Task: estimate the ωB97X-D3(BJ) result for the transition state of the gas-phase reaction Ru(C2H5)Cp(CO)2 + Si(CH3)(OSiH3)3 → Ru(C2H5)(CH3)(CO)2 + Si(OSiH3)3(cyclo[CHCHCHCHCH]) (singlet path; second reactant: a molecular model of a methyl; surface modeled: a low-k organosilicate) (remark: another of the model's groups binds in the highest saddle, which may lie too low).
Answer: magnitude of the imaginary frequency 369 cm-1, Ru-O distance (additional bond between the two reactants) 2.23 Å, Ru-O Mayer bond order (additional bond between the two reactants) 0.19 and total Hirshfeld charge on the first reactant's atoms 0.26 e

Q: What does r2SCAN on HSE06 geometries give for the Co_Ge defect in diamond-cubic Ge in Fd-3m (at the measured lattice, charge -2, spin 3/2, about Td symmetry, nucleus: Ge with 4 Ge at 2.45 to 2.46 Å, 8.01 Å from the atom with the most spin, mean of 12 alike)?
A: The net spin on the atom (in its Voronoi cell) is 0.008 electrons.

Task: estimate the LAK with a full core hole on r2SCAN geometries result for an O atom (neighbours Zn at 2.07 Å (which has 4 O), In at 2.12 Å (6 O), In at 2.15 Å (6 O), In at 2.17 Å (5 O)) in InGaZnO4 (amorphous, quench rate = 270 K/ps) (defect-free, quenched sample 5, 1 eV broadening, energy scale calibrated to ZnO's measured peak) (remark: such values missed their lab check; a learned potential made the glass).
Answer: onset of the O K-edge absorption (where the cross-section reaches 0.25 Mb) 531.70 eV, centroid of the O K-edge absorption (over 528 to 548 eV) 538.29 eV, peak energy of the O K-edge absorption (1st of 3 peaks) 533.7 eV, peak energy of the O K-edge absorption (2nd of 3 peaks) 537.2 eV and peak energy of the O K-edge absorption (3rd of 3 peaks) 539.9 eV

Q: What does r2SCAN meta-GGA give for an O atom (bonded to 2 Ga and 1 Zn; 2.73 Å from the defect) at an O vacancy holding one H (charge -1; as H on metal; the missing O was bonded to 1 In, 1 Ga and 1 Zn; nearest metals Ga at 1.6 Å, Zn at 1.7 Å, In at 2.5 Å, Zn at 3.2 Å and Ga at 3.2 Å) in amorphous InGaZnO_x (In/Ga/Zn molar ratio 1/2/1) (remark: not checked against measurements; a learned potential made the glass; metals trap two of the electrons, and in HSE06 such forms are almost never as stable as charge +1; without the cell's charged background, about 0.2 eV higher per unit of positive charge; with the core hole its sign may differ)?
A: The initial-state O 1s binding-energy shift (relative to its element's mean in the defect-free film) is -0.43 eV and the initial-state O 1s binding-energy shift (relative to the same atom without the defect) is -0.33 eV.

Task: estimate the LAK on r2SCAN+rVV10 geometries result for 2H-WSe2 (P63/mmc) doped on the Se site to S/(S + Se) = 6.25% (2.0×10²¹ cm⁻³) (bulk layered crystal, periodic array of neutral dopants, at the undoped r2SCAN+rVV10 lattice, no spin-orbit coupling) (remark: not checked against measurements).
Answer: shift of the valence band edge on doping (aligned at the host's cores) 0.016 eV, spectral weight kept by the valence band edge 100 %, share of the valence band edge on S 2.3 %, shift of the conduction band edge on doping (aligned at the host's cores) 0.013 eV, spectral weight kept by the conduction band edge 97 % and share of the conduction band edge on S 1.4 %

Q: What does r2SCAN+rVV10 give for SiH(NMe2)3 adsorbed on bare bixbyite In2O3(111) (coverage 0.56 per nm², intact) (remark: at best metastable, as a reacted form is lower in r2SCAN+rVV10)?
A: The deformation energy of the surface is 0.22 eV, the deformation energy of the adsorbate is 0.67 eV, the interaction energy of the deformed adsorbate and surface is -2.65 eV and the nonlocal dispersion term of the adsorption energy is -0.77 eV.

Task: estimate the GGA-PBEsol result for a 6-atom Mg cluster on Ru(0001) (lowest form found, unreacted with the surface) (remark: the same calculation in r2SCAN+rVV10 missed its lab check).
Answer: binding energy per atom against isolated adatoms (positive if bound) -0.13 eV, energy to detach one atom as an isolated adatom -0.14 eV, energy per atom relative to the bulk metal -0.75 eV, binding energy per atom against free atoms (positive if bound) 2.47 eV, energy to split into adsorbed clusters of 4 and 2 atoms -0.17 eV and energy to split into adsorbed clusters of 3 and 3 atoms -0.18 eV

Q: What does HISS give for an O vacancy with added F near the SiO2/Si(001) interface (model 2) (0.8 Å into the Si from interface 1) (remark: one site in one model; shallow levels aren't counted; the passivant doesn't stay bonded at the defect)?
A: The stable charge with the Fermi level at the VBM of Si is 1 e and the stable charge with the Fermi level at the CBM of Si is -1 e.

Q: What does r2SCAN on HSE06 geometries give for Si_N–Si_N in beta-Si3N4 in P63/m (charge -1, spin 1/2, on the N site with 3 Si at a mean 1.73 Å and the N site with 3 Si at a mean 1.73 Å, about C1 symmetry, nucleus: Si with 4 N at 1.72 to 1.80 Å, 2.7 Å from the atom with the most spin) (remark: this charge is never the stable one; the isotropic part lacks core polarization)?
A: The isotropic ²⁹Si hyperfine coupling a is -5.83 MHz and the axial ²⁹Si hyperfine coupling b (A∥ = a + 2b) is -11.4 MHz.

Q: What does r2SCAN meta-GGA give for an O atom (bonded to 1 Ga and 2 Zn; 2.69 Å from the defect) at an O vacancy holding one H (charge -1; as H on metal; the missing O was bonded to 2 Ga and 1 Zn; nearest metals Ga at 1.4 Å, Ga at 2.0 Å, Zn at 2.0 Å, Ga at 3.3 Å and Ga at 3.5 Å) in amorphous Ga-Zn oxide (Ga:Zn = 1:1) (remark: not checked against measurements; a learned potential made the glass; metals trap two of the electrons; includes a lasting rearrangement of the glass; without the cell's charged background, about 0.2 eV higher per unit of positive charge; with the core hole its sign may differ)?
A: The initial-state O 1s binding-energy shift (relative to its element's mean in the defect-free film) is -0.60 eV and the initial-state O 1s binding-energy shift (relative to the same atom without the defect) is -0.05 eV.

Q: What does HSE06 on r2SCAN geometries give for a Ga atom (bonded to 4 O; 3.89 Å from the defect) at an O vacancy holding one H (charge -1; as H on metal; the missing O was bonded to 1 Ga and 3 Zn; nearest metals Zn at 1.3 Å, Ga at 1.7 Å, Zn at 2.0 Å, Zn at 2.1 Å and Zn at 3.2 Å) in amorphous ternary oxide containing gallium and zinc in a mole ratio of 1 to 2 (remark: such values missed their lab check; a learned potential made the glass; it may ionize in a larger cell; metals trap two of the electrons, and in HSE06 such forms are almost never as stable as charge +1; the sign means little, as η is near 1)?
A: The quadrupole coupling C_Q of ⁷¹Ga is -25.9 MHz.

Q: What does HSE06 hybrid DFT give for O-site C with added H close to the a-HfO2/a-InGaZnO4 interface (0.9 Å into the amorphous InGaZnO4 from interface 1) (remark: one site in one model; one charge is only metastable; the glass itself may hold the carrier; includes a wider rearrangement of the stack; an unsure charge correction; this method missed its lab check)?
A: The transition level above valence band of amorphous InGaZnO4 (+5/+4) is 3.36 eV, the transition level above valence band of amorphous InGaZnO4 (+5/+3) is 2.80 eV and the transition level above valence band of amorphous InGaZnO4 (+3/-1) is 3.60 eV.

Task: estimate the r2SCAN+rVV10 result for the reaction Ga(C2H5)3(g) + NH2* → NH(Ga(C2H5)2)* + C2H6(g) (exchange with a surface group; the two bonds swap partners) at a surface In atom on H-terminated InN(0001) apart from the reaction site (H on three top atoms in four, a neighbouring In bears H, 1.30 nm² cell) (remark: the saddle covers only a later part of the step; the surface rearranged as it relaxed).
Answer: zero-point correction to the activation barrier (from the start of the path) -0.18 eV and zero-point correction to the transition-state energy (relative to the separated reactants) -0.14 eV

Q: What does r2SCAN+rVV10//rev-vdW-DF2 give for surface CHNH splitting into CH and NH, all adsorbed, on Al/Ni-terminated NiAl(110) precovered with 5.3 Al(CH3) per nm² (0.94 nm² cell) (remark: not checked against measurements; an adsorbed state may be short-lived)?
A: The reaction energy (each species adsorbed separately) is -0.03 eV.

Task: estimate the r2SCAN+rVV10 result for the etch step (*GeH)(*Si)2SiH + H2O2(g) → (*GeH)(*Si)SiH(OH) + *Si(OH) (H2O2 breaking the Si-Si back bond) on Si0.5Ge0.5(100)-(2×1), with one H on each dimer atom (at the Si that starts bonded to H at 1.49, Si at 2.35, Si at 2.36 and Ge at 2.46 Å, whose 2.36 Å bond breaks, 1.22 nm² cell) (remark: not checked against measurements; one random arrangement of the alloy).
Answer: reaction energy (from the separated reactants to the product) -4.27 eV

Q: What does r2SCAN meta-GGA give for a Zn atom (neighbours O at 1.90, 1.93, 1.95 and 2.36 Å; H at 1.74 Å; nearest metal Ga at 2.96 Å; 1.74 Å from the defect) at an O vacancy holding two H (charge +1; as two H on metals; the missing O was bonded to 2 Ga and 1 Zn; nearest metals Ga at 1.8 Å, Ga at 2.2 Å, Zn at 2.3 Å, Ga at 2.9 Å and Ga at 3.2 Å) in amorphous Ga-Zn oxide (Ga:Zn = 5:1) (remark: a learned potential made the glass; the structure isn't a minimum in HSE06; this form is never the stable one in HSE06)?
A: The net s spin on the atom (in its PAW sphere) is -0.008 electrons, the net p spin on the atom (in its PAW sphere) is 0.024 electrons and the net d spin on the atom (in its PAW sphere) is 0.071 electrons.